First-principles data

Within harmonic transition-state theory on RPBE//rev-vdW-DF2, SiHI* → SiH* + I* on the Mo/Si-terminated (110) surface of tetragonal MoSi2 (remark: the saddle is mainly another motion than the bond's breaking) is found to have a log10(kf/s⁻¹) at 200 °C of 10.9, a log10(kf/s⁻¹) at 300 °C of 11.2, a log10(kf/s⁻¹) at 400 °C of 11.3 and a log₁₀(k_−1/s⁻¹), reverse step, per site with θ = 1 for each reacting adsorbate, T = 300 °C of 6.4.
the loss of one CH3CH(CH2)CH3 ligand from Al(CH3CH(CH2)CH3)3Cl* to form Al(CH3CH(CH2)CH3)2Cl* + CH3CH(CH2)CH3* on the aluminum/cobalt-terminated CoAl(110) facet was studied in harmonic transition-state theory on rev-vdW-DF2 (remark: this method missed its lab check on barriers; an earlier saddle may be higher), where its log10(kf/s⁻¹) at 200 °C equals 7.6, its log10(kf/s⁻¹) at 300 °C equals 8.6, its log10(kf/s⁻¹) at 400 °C equals 9.2 and its log₁₀(k_−1/s⁻¹), reverse step, per site with θ = 1 for each reacting adsorbate, T = 300 °C equals -1.5.
Within harmonic transition-state theory on optB88-vdW//rev-vdW-DF2, the reaction CH3N(C)CH2CCH2* → CH3N(C)CH2CCH* + H* on Ni(111) (remark: the same calculation in rev-vdW-DF2 missed its lab check on barriers) is found to have a log10(kf/s⁻¹) at 200 °C of 10.6, a log10(kf/s⁻¹) at 300 °C of 11.0, a log10(kf/s⁻¹) at 400 °C of 11.3 and a log₁₀(k_−1/s⁻¹), reverse step, per site with θ = 1 for each reacting adsorbate, T = 300 °C of 4.4.
Within harmonic transition-state theory on optB88-vdW//rev-vdW-DF2, the reaction Ru(Me-amd)(CO)* → Ru(CO)* + Me-amd* on Ru(0001) (Me-amd: N,N'-dimethylacetamidinate) (remark: the same calculation in rev-vdW-DF2 missed its lab check on barriers) is found to have a log10(kf/s⁻¹) at 200 °C of 8.0, a log10(kf/s⁻¹) at 300 °C of 8.9, a log10(kf/s⁻¹) at 400 °C of 9.5 and a log₁₀(k_−1/s⁻¹), reverse step, per site with θ = 1 for each reacting adsorbate, T = 300 °C of 11.1.
Within harmonic transition-state theory on rev-vdW-DF2, the fragmentation of surface-bound Mo(N(CH3)2)(NH3) into Mo(NH3) and N(CH3)2 adsorbates on Mo/N-terminated beta-Mo2N(001) (remark: this method missed its lab check on barriers) is found to have a log10(kf/s⁻¹) at 200 °C of 5.6, a log10(kf/s⁻¹) at 300 °C of 7.1, a log10(kf/s⁻¹) at 400 °C of 8.2 and a log₁₀(k_−1/s⁻¹), reverse step, per site with θ = 1 for each reacting adsorbate, T = 300 °C of 9.9.
Within harmonic transition-state theory on RPBE//rev-vdW-DF2, the reaction EtCpH* → (EtCp)* + H* on Al/Ni-terminated NiAl(110) (EtCpH: 1-ethylcyclopentadiene) (remark: the reactant is unbound in this method, so this means little) is found to have a log10(kf/s⁻¹) at 200 °C of 9.0, a log10(kf/s⁻¹) at 300 °C of 9.8 and a log10(kf/s⁻¹) at 400 °C of 10.4.
Within harmonic transition-state theory on rev-vdW-DF2, MoCl5* + SiI3* → MoCl4* + SiClI3* on Mo3Si(110) (Si termination) (remark: this method missed its lab check on barriers) is found to have a log10 of the forward rate constant in site⁻¹ s⁻¹ at 200 °C and unit coverages of 4.4, a log10 of the forward rate constant in site⁻¹ s⁻¹ at 300 °C and unit coverages of 5.8, a log10 of the forward rate constant in site⁻¹ s⁻¹ at 400 °C and unit coverages of 6.9 and a log₁₀(k_−1/s⁻¹), reverse step, per site with θ = 1 for each reacting adsorbate, T = 300 °C of 4.0.
the surface reaction Al(CH3CH(CH2)CH3)I2(ads) → AlI2(ads) + CH3CH(CH2)CH3(ads) on Al-terminated γ-TiAl(110) was studied in harmonic transition-state theory on rev-vdW-DF2 (remark: this method missed its lab check on barriers; only an estimate, as no saddle converged), where its log10(kf/s⁻¹) at 200 °C equals 9.7, its log10(kf/s⁻¹) at 300 °C equals 10.1, its log10(kf/s⁻¹) at 400 °C equals 10.4, its log₁₀(k_−1/s⁻¹), reverse step, per site with θ = 1 for each reacting adsorbate, T = 300 °C equals 10.7 and its log10 of the reaction probability per incident gas molecule at 300 °C equals 0.0.
the reaction Ir(CH2CHCHCH2)(Cp)* → Ir(CH2CHCHCH2)* + (Cp)* on Ir(211) was studied in harmonic transition-state theory on RPBE//rev-vdW-DF2 (remark: the saddle has no imaginary mode on a rigid slab; the barrier may be far too high, as the path may not begin at the reactant's lowest pose; DFT didn't follow the whole path), where its log10(kf/s⁻¹) at 200 °C equals 6.5, its log10(kf/s⁻¹) at 300 °C equals 7.6, its log10(kf/s⁻¹) at 400 °C equals 8.4, its log₁₀(k_−1/s⁻¹), reverse step, per site with θ = 1 for each reacting adsorbate, T = 300 °C equals -11.3 and its log10 of the reaction probability per incident gas molecule at 300 °C equals 0.0.
Within harmonic transition-state theory on rev-vdW-DF2, the decomposition of surface-bound CH3C(C)O to surface-bound CH2C(C)O and hydrogen adatom on Mo(321) (remark: this method missed its lab check on barriers) is found to have a log10(kf/s⁻¹) at 200 °C of 7.5, a log10(kf/s⁻¹) at 300 °C of 8.4, a log10(kf/s⁻¹) at 400 °C of 9.0 and a log₁₀(k_−1/s⁻¹), reverse step, per site with θ = 1 for each reacting adsorbate, T = 300 °C of 6.4.
the reaction (Cp)* → CHCHCHCHCH* on Co(0001) was studied in harmonic transition-state theory on r²SCAN+rVV10//rev-vdW-DF2 (remark: the same calculation in rev-vdW-DF2 missed its lab check on barriers), where its log10(kf/s⁻¹) at 200 °C equals 3.3, its log10(kf/s⁻¹) at 300 °C equals 4.9, its log10(kf/s⁻¹) at 400 °C equals 6.0 and its log₁₀ of the backward rate constant kb (s⁻¹) at 300 °C equals 6.0.
Within harmonic transition-state theory on r²SCAN+rVV10//rev-vdW-DF2, the adsorbed-state conversion of Ti(NH3)F2 into Ti(NH2)(HF)F on (100)-oriented TiN with nitrogen/titanium surface termination (remark: the same calculation in rev-vdW-DF2 missed its lab check on barriers; probably too high; only an estimate, as no saddle converged) is found to have a log10(kf/s⁻¹) at 200 °C of -9.8, a log10(kf/s⁻¹) at 300 °C of -5.7, a log10(kf/s⁻¹) at 400 °C of -2.8 and a log₁₀ of the backward rate constant kb (s⁻¹) at 300 °C of 6.8.
the reaction RhH(PF3)2* + H* → Rh(PF3)2* + H2* on Al/Rh-terminated RhAl(110) was studied in harmonic transition-state theory on optB88-vdW//rev-vdW-DF2 (remark: the same calculation in rev-vdW-DF2 missed its lab check on barriers; a much lower path may exist; only an estimate, as no saddle converged), where its log10 of the forward rate constant in site⁻¹ s⁻¹ at 200 °C and unit coverages equals -5.1, its log10 of the forward rate constant in site⁻¹ s⁻¹ at 300 °C and unit coverages equals -2.1, its log10 of the forward rate constant in site⁻¹ s⁻¹ at 400 °C and unit coverages equals 0.0 and its log₁₀(k_−1/s⁻¹), reverse step, per site with θ = 1 for each reacting adsorbate, T = 300 °C equals -0.5.
the splitting of surface-bound BN into adsorbed boron and nitrogen atoms on Si-terminated NiSi2(111) was studied in harmonic transition-state theory on r²SCAN+rVV10//rev-vdW-DF2 (remark: the same calculation in rev-vdW-DF2 missed its lab check on barriers; the surface itself rearranges), where its log10(kf/s⁻¹) at 200 °C equals -13.8, its log10(kf/s⁻¹) at 300 °C equals -9.2 and its log10(kf/s⁻¹) at 400 °C equals -5.9.
the reaction SiH3Cl* → SiH2Cl* + H* on Si-terminated IrSi(011) (axes b < a < c) was studied in harmonic transition-state theory on r²SCAN+rVV10//rev-vdW-DF2 (remark: the same calculation in rev-vdW-DF2 missed its lab check on barriers), where its log10(kf/s⁻¹) at 200 °C equals 12.1, its log10(kf/s⁻¹) at 300 °C equals 12.0, its log10(kf/s⁻¹) at 400 °C equals 11.9, its log₁₀(k_−1/s⁻¹), reverse step, per site with θ = 1 for each reacting adsorbate, T = 300 °C equals -3.8 and its log10 of the reaction probability per incident gas molecule at 300 °C equals -0.1.
the reaction CH3C(CH2)(CH3)N* → CH3C(CH2)CH3* + N* on Al-terminated Al3Ta(110) was studied in harmonic transition-state theory on rev-vdW-DF2 (remark: this method missed its lab check on barriers), where its log10(kf/s⁻¹) at 200 °C equals 6.1, its log10(kf/s⁻¹) at 300 °C equals 7.4, its log10(kf/s⁻¹) at 400 °C equals 8.4 and its log₁₀(k_−1/s⁻¹), reverse step, per site with θ = 1 for each reacting adsorbate, T = 300 °C equals 8.3.